Simulation summary

## clean (2×1)-reconstructed Si$_{0.75}$Ge$_{0.25}$(001), reaction AsH3(g) → AsH2* + H* (dissociative adsorption) at the two atoms of one dimer (bare Si and bare Si), in-plane supercell area 2.41 nm²
RPBE//r2SCAN+rVV10 results
remark: r2SCAN+rVV10 missed its lab check on barriers; one random arrangement of the alloy
forward reaction barrier from the adsorbed state: 0.57 eV
ΔE$_{TS}$ with reactants at infinite separation as reference: 0.15 eV
barrier for the reverse reaction: 1.98 eV

## otherwise H-covered InN(0001), reaction H2(g) + CH3* → H* + CH4(g) (exchange with a surface group; the molecule's H atom bonds to the surface group's C atom, and the rest of the molecule stays on the surface) at a surface In atom, H on three top atoms in four, a neighbouring In bears H, 1.30 nm² cell
rev-vdW-DF2//r2SCAN+rVV10 results
remark: not checked against measurements
forward reaction barrier from the adsorbed state: 0.95 eV
ΔE$_{TS}$ with reactants at infinite separation as reference: 0.81 eV
barrier for the back reaction of the adsorbed products: 1.30 eV
overall activation energy, largest rise from any state to a later one, with desorption included: 0.95 eV

## clean (2×1)-reconstructed Si$_{0.5}$Ge$_{0.5}$(001), reaction SiH2Cl2(g) → SiHCl2* + H* (dissociative adsorption) at the two atoms of one dimer (bare Si and bare Si), in-plane supercell area 2.46 nm²
HSE06-D3(BJ)//r2SCAN+rVV10 results
remark: r2SCAN+rVV10 missed its lab check on barriers; one random arrangement of the alloy
forward reaction barrier from the adsorbed state: 0.17 eV
ΔE$_{TS}$ with reactants at infinite separation as reference: -0.36 eV
barrier for the reverse reaction: 2.09 eV
effective energy barrier (largest climb from any state to any later state on the path): 0.17 eV

## amorphous Si$_{3}$N$_{4}$ with surface densities of 4.3 NH$_{2}$ and 4.3 NH per nm², reaction N-H* + SiH3Cl → N-SiH2Cl* + H2, in-plane cell area 1.16 nm²
rev-vdW-DF2//r2SCAN+rVV10 results
remark: r2SCAN+rVV10 missed its lab check on barriers; its edge-sharing tetrahedra may be unusually reactive; one patch of a glass that a learned potential made; other bonds change too; the slab has a lower form
transition-state energy relative to the adsorbed state: 1.54 eV
ΔE‡ relative to the separated reactants: 0.74 eV

## otherwise clean Ge(001)-2×1, with one C atom as the first atom's partner in its dimer, reaction Cl* + H* → HCl(g) (recombinative desorption) at neighbouring atoms of two dimers in one row (Ge-Cl and Ge-H), 2.56 nm² cell
RPBE//r2SCAN+rVV10 results
remark: r2SCAN+rVV10 missed its lab check on barriers
activation energy: 1.46 eV
barrier for the back reaction of the adsorbed products: 0.34 eV

## amorphous Si$_{2}$N$_{2}$O surface model with NH$_{2}$, OH and NH groups at respective areal densities of 1.7, 3.4 and 3.4 nm⁻², reaction O-H* + SiH4 → O-SiH3* + H2, in-plane cell area 1.18 nm²
ωB97M-V//r2SCAN+rVV10 results
remark: r2SCAN+rVV10 missed its lab check on barriers; its edge-sharing tetrahedra may be unusually reactive; one patch of a glass that a learned potential made; the slab has a lower form
transition-state energy relative to the adsorbed state: 1.54 eV
ΔE‡ relative to the separated reactants: 1.20 eV

## hydroxylated α-cristobalite SiO$_{2}$(101) (4.9 OH/nm², single silanols), etch step (*O)HfF3 + HF(g) + H2O(g) → *OH + HfF4(g) + H2O(g) (HF breaking the last Hf-O back bond, with H2O as the proton's relay; once the site has reacted with 2 HF; Hf in place of the reacting Si atom; the site also has a dative bond to *OH), A$_{cell}$ = 1.63 nm²
rev-vdW-DF2//r2SCAN+rVV10 results
remark: r2SCAN+rVV10 missed its lab check on barriers; a barrierless path may exist; a higher saddle may lie on the way; the reference surface relaxed to a lower form; the saddle covers only a later part of the step
activation barrier with respect to the path's initial configuration: 0.57 eV
saddle-point energy relative to the separated-reactant asymptote: -0.80 eV
overall activation energy (maximum energy rise from any state to any later state, desorption included): 2.05 eV

## (2×1) Si(100) with one fluorine atom chemisorbed on each atom of the surface dimers, etch step (*Si)2(*SiF)SnF + HF(g) → (*Si)(*SiF)SnF2 + *SiH (HF breaking the Sn-Si back bond; Sn in place of the reacting Si atom), A$_{cell}$ = 1.18 nm²
HSE06-D3(BJ)//r2SCAN+rVV10 results
remark: r2SCAN+rVV10 missed its lab check on barriers
ΔE‡ relative to the adsorbed reactants: 1.80 eV
saddle-point energy relative to the separated-reactant asymptote: 1.26 eV
reverse activation barrier: 0.93 eV

## Cu$_{2}$O(100) surface bearing 5.6 bridging OH groups per nm², representing the native oxide of copper, reaction RuO4 → RuO3* + O*, in-plane cell area 1.43 nm²
HSE06-D3(BJ)//r2SCAN+rVV10 results
remark: r2SCAN+rVV10 missed its lab check on barriers; a lower path may exist; a spin crossing wasn't calculated; a structure isn't fully relaxed; an electron probably moves on adsorption; its electronic state is in doubt
transition-state energy relative to the adsorbed state: 0.82 eV

## adsorbate-free Ir(111), reaction MoOCl4 → MoOCl3* + Cl* (dissociative adsorption), in-plane supercell area 1.02 nm²
rev-vdW-DF2//r2SCAN+rVV10 results
remark: r2SCAN+rVV10 missed its lab check on barriers; a higher saddle may lie on the way; a lower path may exist; the saddle covers only a later part of the step
barrier height with respect to the start of the path: 0.04 eV
ΔE$_{TS}$ with reactants at infinite separation as reference: -2.73 eV
barrier for the reverse reaction: 0.34 eV

## surface-fluorinated monoclinic HfO$_{2}$($\bar{1}$11) (F coverage: 18.3 atoms/nm²), ligand transfer F* + HI → I* + HF, which hands I to a top Hf atom (originally bonded to 5 F and 3 O), 1.31 nm² slab cell
rev-vdW-DF2//r2SCAN+rVV10 results
remark: r2SCAN+rVV10 missed its lab check on barriers; a lower path may exist; the starting site has a lower form; the surface is metastable, as it has a lower form
intrinsic barrier from the adsorbed state: 1.06 eV
saddle-point energy relative to the separated reactants: 0.79 eV
E$_{TS}$ − E$_{products}$(ads): 0.36 eV
overall energy barrier, desorption included (largest energy rise from any state to any later state): 1.06 eV

## hydroxylated monoclinic ZrO2(-111), with 4.5 bridging OH per nm², reaction (O)2Zr(NEtMe)2* + H2O → (O)2Zr(NEtMe)(OH)* + HNEtMe (co-reactant's ligand exchange; following O-H* + Zr(NEtMe)4 → O-Zr(NEtMe)3* + HNEtMe and then O-H* + O-Zr(NEtMe)3* → (O)2Zr(NEtMe)2* + HNEtMe; the grafted Zr is bonded to four O of the surface), 1.33 nm² cell
RPBE//r2SCAN+rVV10 results
remark: r2SCAN+rVV10 missed its lab check on barriers; the reference surface relaxed to a lower form
barrier height with respect to an intermediate: 0.14 eV
ΔE$_{TS}$ with reactants at infinite separation as reference: -0.27 eV
reverse barrier from an intermediate: 0.30 eV
overall activation energy, largest rise from any state to a later one, with desorption included: 1.09 eV

## Ru(0001) with a 0.25 ML p(2×2) O overlayer in hcp hollow sites, reaction RuCp2 → Ru(C5H5)* + C5H5* (dissociative adsorption), in-plane supercell area 1.01 nm²
rev-vdW-DF2//r2SCAN+rVV10 results
remark: r2SCAN+rVV10 missed its lab check on barriers; a higher saddle may lie on the way; the saddle covers only part of the step
forward reaction barrier from the adsorbed state: 0.88 eV
ΔE$_{TS}$ with reactants at infinite separation as reference: 0.01 eV
barrier for the reverse reaction: 0.72 eV
effective energy barrier (largest climb from any state to any later state on the path): 0.88 eV

## borophosphosilicate glass with three B and two P to 14 Si (modelled as Si28B6P4O75), reaction Si-O + H2 → Si-H + H-O of one molecule with one Si-O bond, at the bond with the lowest transition state found
r2SCAN+rVV10 results
remark: barely checked against measurements; the glass is a bond-switching model; probably about 0.2 eV too low, to judge by coupled cluster on molecules; a higher saddle may lie on the way
E$_{act}$ with respect to the molecule's most favorable state next to the bond: 1.53 eV

## otherwise H-passivated Ge(110) surface, reaction SiH3Cl(g) → SiH2Cl* + H* (dissociative adsorption) at two bonded surface atoms (bare Ge and bare Ge), in-plane supercell area 1.36 nm²
r2SCAN+rVV10 results
remark: this method missed its lab check on barriers
forward reaction barrier from the adsorbed state: 0.57 eV
ΔE$_{TS}$ with reactants at infinite separation as reference: 0.21 eV
barrier for the reverse reaction: 1.90 eV
effective energy barrier (largest climb from any state to any later state on the path): 0.57 eV

## adsorbate-free Co(0001), reaction MoCl5 → MoCl4* + Cl* (dissociative adsorption), in-plane supercell area 0.84 nm²
RPBE//r2SCAN+rVV10 results
remark: r2SCAN+rVV10 missed its lab check on barriers; a higher saddle may lie on the way; a lower path may exist; its electronic state is in doubt; the saddle covers only a later part of the step; the saddle may be that of another motion
barrier height with respect to the start of the path: -0.12 eV
ΔE$_{TS}$ with reactants at infinite separation as reference: -1.86 eV
barrier for the reverse reaction: 0.22 eV
effective energy barrier (largest climb from any state to any later state on the path): 0.00 eV